DFT-r2SCAN predicts that an added fluorine atom in amorphous W64B20N16 (before zero-point correction, for one supercell, atom in its lowest-energy position 2.08 Å, 2.18 Å and 2.30 Å from three nearby W atoms) (remark: not checked against measurements; a most stable site has a host atom moved to another place, and a lower one may have been missed; a learned potential made the glass) has a solution energy at the most stable site (per atom, from F2 gas) of -2.14 eV. DFT-r2SCAN predicts that an added nitrogen atom in amorphous W64B20N16 (one cell, lowest-energy site, 5 × W at 2.00, 2.05, 2.12, 2.13, 2.23 Å, zero-point energy not included) (remark: not checked against measurements; a learned potential made the glass) has a solution energy at the most stable site (per atom, from N2 gas) of -0.80 eV. PBEsol on rescaled r2SCAN geometries gives an added carbon atom in amorphous Mo2C (not ZPE-corrected, mean across cells) (remark: not checked against measurements; a most stable site has a host atom moved to another place, and a lower one may have been missed; a learned potential made the glass) a solution energy at the most stable site (per atom, from diamond) of -0.39 eV. RPBE on rescaled r2SCAN geometries predicts that an added carbon atom in amorphous Ta36Si14N50 (in one cell, at the most stable site, with nearby atoms Si 1.91, Ta 2.08, Ta 2.15, Ta 2.28 Å away, without zero-point energy) (remark: not checked against measurements; a cell of the glass isn't fully settled; a most stable site has a host atom moved to another place, and a lower one may have been missed; a learned potential made the glass) has a solution energy at the most stable site (per atom, from diamond) of 0.25 eV. RPBE on rescaled r2SCAN geometries gives an extra S atom in amorphous Ti37Al27C36 (in one cell, at the most stable site, with nearby atoms Ti 2.41, Ti 2.45, Ti 2.47, Ti 2.52, Ti 2.57, Ti 2.66, Al 2.69, Ti 2.86 Å away, without zero-point energy) (remark: not checked against measurements; a most stable site has a host atom moved to another place, and a lower one may have been missed; a learned potential made the glass) a solution energy at the most stable site (per atom, from triplet S2 gas) of -1.21 eV. RPBE on rescaled r2SCAN geometries predicts that an added oxygen atom in amorphous Ti47N33O20 (before zero-point correction, for one supercell, atom in its lowest-energy position 1.94 Å, 1.99 Å and 2.12 Å from three nearby Ti atoms) (remark: not checked against measurements; the glass itself settled at a site, which makes this unsure; a cell of the glass isn't fully settled; a most stable site has a host atom moved to another place, and a lower one may have been missed; a learned potential made the glass) has a solution energy at the most stable site (per atom, from triplet O2 gas) of -3.84 eV. RPBE on rescaled r2SCAN geometries predicts that an added fluorine atom in amorphous TiN (before zero-point correction, for one supercell, atom in its lowest-energy position 2.06 Å, 2.13 Å and 2.13 Å from three nearby Ti atoms) (remark: not checked against measurements; the glass itself settled at a site, which makes this unsure; a most stable site has a host atom moved to another place, and a lower one may have been missed; a learned potential made the glass) has a solution energy at the most stable site (per atom, from F2 gas) of -4.42 eV.